SrBC3N3 (R-3c)
functional: r2SCAN, of the electrons alone, at long wavelengths
RI: 2.030
n_max − n_min: 0.329

CICl3 (No. 160)
functional: rev-vdW-DF2
heat of formation: -0.05 eV per atom

La4Bi2S9 (Pnma)
functional: r2SCAN+rVV10
remark: without LO-TO splitting
highest Γ-point phonon frequency: 324 cm-1

LiBe2Zn2P3 (lithium beryllium zinc phosphide) (No. 166)
functional: r2SCAN
magnetization M: 0.00 Bohr magnetons per atom